ordered Sc0.5Al0.5N (P4/mmm, no. 123) by PBE → calculated electronic band gap 0.7 eV
SnSi6C7 (R3m, no. 160) by LDA → calculated electronic band gap 0.6 eV
NbGaCGe (P3m1, no. 156), at a pressure of 1.5 GPa by PBE → calculated electronic band gap 0.0 eV
ordered BaSn0.5Ge0.5F6 (C2/m, no. 12) by HSE06@PBE → calculated electronic band gap 7.7 eV
MgCaNH (I4_1md, no. 109) by PBE → calculated electronic band gap 1.6 eV
LiC (Immm, no. 71) by LDA+SOC → calculated electronic band gap 3.2 eV
Ti2LaNaO6 (I-42m, no. 121), at a pressure of 4 GPa by optB88-vdW → calculated electronic band gap 2.2 eV
Sc2CdS4 (P1, no. 1) by HSE06 → calculated electronic band gap 3.2 eV; vs experiment: Sc2CdS4 (spinel, Fd-3m): band gap 2.3 eV
zinc-blende CuCl (F-43m) by r2SCAN → calculated electronic band gap 1.0 eV; vs experiment: band gap 3.31 eV
Zr3VS2Se6 (Pm, no. 6) by PBE → calculated electronic band gap 0.0 eV
Pt5Ba (P6/mmm, no. 191), (0001) in-plane biaxial strain of -0.5% by PBE → calculated electronic band gap 0.0 eV
ordered NbAs0.25P0.75 (C2, no. 5), (010) in-plane biaxial strain of +2.25% by PBEsol → calculated electronic band gap 0.0 eV
TlBPAs (R3m, no. 160), (11-20) in-plane biaxial strain of -3% by PBEsol → calculated electronic band gap 0.0 eV
cubic ReO3 (Pm-3m), +1.5% biaxial strain in the (110) plane, other dimensions held by PBEsol → calculated electronic band gap 0.0 eV; vs experiment: unstrained ReO3 (Pm-3m): band gap 0 eV (metallic, no gap)
ScInO3 (R3c, no. 161) by PBEsol0 → calculated electronic band gap 5.1 eV
D0a Ni3Mo, using the TaNi3 cell parameters by LDA → calculated electronic band gap 0.0 eV
SnRu3C (Pm-3m, no. 221), using the Mn3SnC cell parameters by optB86b-vdW → calculated electronic band gap 0.0 eV
SnSe, two-dimensional crystal by PBE+D3(BJ) → calculated electronic band gap 0.9 eV
Sc4Y3N7 (R-3m, no. 166), R-3m-type order, 43% pairs of dissimilar atoms by LDA → calculated electronic band gap 0.0 eV
RbNiCl3 (P63/mmc), -2.25% biaxial strain in the (0001) plane by B3LYP → calculated electronic band gap 4.0 eV
Al3YN4 (P3m1, no. 156) by HSE06 → calculated electronic band gap 3.5 eV
MoPI (P-6m2) by optB88-vdW → calculated electronic band gap 0.0 eV
Hf2LaRbO6 (P4/mmm, no. 123) by PBEsol → calculated electronic band gap 3.4 eV
Zr3Mo3Si2 (R32) by LDA → calculated electronic band gap 0.0 eV